Simulation summary

| Formula | System | Functional | Remark | Result |
|---|---|---|---|---|
| amorphous WO3 with 4.1 OH per nm² (a model of tungsten's native oxide), carrying the product of O-H* + RuCpEt(CO)2 → O-Ru(C5H5)(CO)2* + C2H6 | reaction Ru(C5H5)(CO)2* + H2 → RuH(CO)2* + CpH, 1.46 nm² cell | optB88-vdW//r2SCAN+rVV10 | not checked against measurements; one patch of a glass that a learned potential made; the precursor's own reaction is doubtful | reaction energy (from the separated reactants to the separated products) 1.18 eV |
| bare amorphous HfO2 surface | reaction Hf(NMe2)4 → Hf(NMe2)3* + NMe2* (Hf(NMe2)4 = tetrakis(dimethylamido)hafnium) at a full inhibitor layer of butanethiol (bound by BuSH → C4H9S* + H*; 0.8 per nm²), cell footprint 1.19 nm² | ωB97M-V//r2SCAN+rVV10 | not checked against measurements; one patch of a glass that a learned potential made | reaction energy (from the separated reactants to the adsorbed products) -2.62 eV |
| (0001) surface of wurtzite CoO bearing 5.7 bridging OH groups per square nanometre, representing cobalt native oxide | reaction Ru(EtCp)2 → C14H17Ru* + H* (by C-H scission, and then H2O leaves to the gas; Ru(EtCp)2 = bis(ethylcyclopentadienyl)ruthenium) at a full inhibitor layer of 3-hexyne (bound by hexyne + H* → C6H11*; 2.8 per nm²), cell footprint 1.40 nm² | HSE06-D3(BJ)//r2SCAN+rVV10 | not checked against measurements | reaction energy (from the separated reactants to the adsorbed products) 1.38 eV; reaction energy (from the separated reactants to the separated products) 2.06 eV |
| TiN(111), with a full layer of O in the places of the next N, and H on one O in three, carrying the product of O-H* + Ru(dmbd)(CO)3 → O-Ru(CO)3(dmbd·H)* | reaction Ru(CO)3(dmbd·H)* + H2 → RuH(CO)3* + dmbd·H2, cell footprint 0.93 nm² | r2SCAN+rVV10 | not checked against measurements; the reference surface relaxed to a lower form | reaction energy (from the separated reactants to the separated products) 0.22 eV |
| amorphous SiO2 surface with a Si-CH3 density of 4.1 nm⁻² | reaction RuCp2 → Ru(C5H5)* + C5H5* (opening one of the surface's Si-O bonds; RuCp2 = bis(cyclopentadienyl)ruthenium), cell footprint 1.45 nm² | r2SCAN+rVV10 | not checked against measurements; may include the release of crowding strain; one patch of a glass that a learned potential made; the slab may have a lower form | reaction energy (from the separated reactants to the adsorbed products) 3.82 eV |
| clean (111) facet of Cu | reaction [C5H7O2]* + CoCp(CO)2 → [C5H7O2]Co(C5H5)(CO)* + CO (CoCp(CO)2 = dicarbonyl(cyclopentadienyl)cobalt) at a full inhibitor layer of acetylacetone (enol) (bound by Hacac → C5H7O2* + ½ H2; 2.7 per nm²), cell footprint 1.48 nm² | rev-vdW-DF2//r2SCAN+rVV10 | not checked against measurements | reaction energy (from the separated reactants to the adsorbed products) 1.24 eV; reaction energy (from the separated reactants to the separated products) 1.83 eV |
| Ru(0001) slab carrying a complete H adlayer in the fcc hollows | reaction MoOCl4 → MoOCl3* + Cl*, cell footprint 1.01 nm² | r2SCAN+rVV10 | not checked against measurements | reaction energy (from the separated reactants to the adsorbed products) -0.58 eV |
| amorphous MoO3 with an OH density of 4.1 nm⁻², as a model of native Mo oxide | reaction [C6H5N]H* + Ru(EtCp)2 → [C6H5N]Ru(EtCp)* + EtCpH (Ru(EtCp)2 = bis(ethylcyclopentadienyl)ruthenium) at a full inhibitor layer of aniline (bound by aniline + OH* → C6H6N* + H2O; 2.7 per nm²), less one molecule per cell,, cell footprint 1.46 nm² | r2SCAN+rVV10 | not checked against measurements; one patch of a glass that a learned potential made; other bonds change too | reaction energy (from the separated reactants to the separated products) -0.23 eV |
| Si(100)-(2×1), with one H on each dimer atom, carrying the product of Mo(C6H6)2 → Mo(C6H6)* + C6H6 | reaction Mo(C6H6)* + H2 → Mo(H2)* + C6H6 (with further changes of bonds, with the co-reactant's H-H bond parted), cell footprint 1.18 nm² | rev-vdW-DF2//r2SCAN+rVV10 | not checked against measurements; other bonds change too; the precursor's own reaction is doubtful; the reference surface isn't in its lowest form; the reference surface relaxed to a lower form | reaction energy (from the separated reactants to the separated products) 1.53 eV |
| OH-terminated amorphous TiO2 (4.1 OH nm⁻²) | reaction Ru(acac)2(CO)2 → Ru(acac)(CO)2* + acac* (Ru(acac)2(CO)2 = bis(acetylacetonato)dicarbonylruthenium), cell footprint 1.46 nm² | r2SCAN+rVV10 | not checked against measurements; one patch of a glass that a learned potential made | reaction energy (from the separated reactants to the adsorbed products, with the surface annealed) -1.07 eV |
| clean (110) facet of W | reaction HfI4 → HfI3* + I* at a full inhibitor layer of butanethiol (bound by BuSH → C4H9S* + ½ H2; 6.1 per nm²), less one molecule per cell,, cell footprint 1.48 nm² | rev-vdW-DF2//r2SCAN+rVV10 | not checked against measurements; the inhibitors move aside, over an unknown barrier; the reference layer relaxed to a lower form | reaction energy (from the separated reactants to the adsorbed products) 0.49 eV |
| amorphous Si3N4 with surface densities of 4.3 NH2 and 4.3 NH per nm² | reaction C2H5S2* + H* → ethanedithiol at a full inhibitor layer of 1,2-ethanedithiol (bound by ethanedithiol + NH2* → C2H5S2* + NH3; 3.4 per nm²), cell footprint 1.16 nm² | r2SCAN+rVV10 | this method missed its lab check on layers' densities and losses; its edge-sharing tetrahedra may be unusually reactive; one patch of a glass that a learned potential made; the adsorbed product is no minimum; the reference surface relaxed to a lower form; the slab has a lower form | reaction energy (to the adsorbed products) 2.93 eV; desorption energy of the gaseous product 0.59 eV |
| amorphous Al2O3 with 7.2 OH per nm² | reaction C4H7O2* + H2 → nPrCOOH + H* at a full inhibitor layer of butanoic acid (bound by nPrCOOH + OH* → C4H7O2* + H2O; 4.5 per nm²), 1.11 nm² cell | r2SCAN+rVV10 | this method missed its lab check on layers' densities and losses; one patch of a glass that a learned potential made; the reference surface relaxed to a lower form; the slab has a lower form | reaction energy (from the separated reactants to the adsorbed products) 1.29 eV; reaction energy (from the separated reactants to the separated products) 2.10 eV; desorption energy of the gaseous product 0.81 eV |
| clean distorted cubic-phase TaN(100) | reaction Hf(NMe2)4 → C8H23HfN4* + H* (by C-H scission, on the surface's metal atoms; Hf(NMe2)4 = tetrakis(dimethylamido)hafnium) at a full inhibitor layer of (dimethylamino)trimethylsilane (bound by SiMe3(NMe2) → SiC5H14N* + ½ H2; 1.9 per nm²), cell footprint 1.54 nm² | r2SCAN+rVV10 | not checked against measurements; its electronic state is in doubt; the ideal slab's distortion is peculiar to this cell | reaction energy (from the separated reactants to the adsorbed products) -1.62 eV |
| clean (111) facet of Rh | reaction SiMe3(NMe2) → C5H14NSi* + H* (by C-H scission; SiMe3(NMe2) = (dimethylamino)trimethylsilane), cell footprint 0.99 nm² | optB88-vdW//r2SCAN+rVV10 | not checked against measurements; its electronic state is in doubt; r2SCAN+rVV10's magnetism here may be an artefact | reaction energy (from the separated reactants to the adsorbed products, with the surface annealed) -1.50 eV |